First-principles data

Task: estimate the DFT (LDA) result for TiSi3O8 (space group R3m).
Answer: E_f -3.14 eV per atom

Q: What does MACE-MPA-0 (machine-learned potential) give for ZnSiSb2 (space group P4/mmm) (remark: doubtful: it relaxed to a cell whose proportions differ from the given one's by over 8%)?
A: The E_f is 0.36 eV per atom.

Q: What does r2SCAN+rVV10 give for cubic ZnSe?
A: The E_f is -0.82 eV per atom.
As measured, it has a formation enthalpy of -164.54 kJ/mol (298 K).

Q: What does DFT-PBE give for Zn3K2P2I2 (space group #46)?
A: The E_f is -0.65 eV per atom.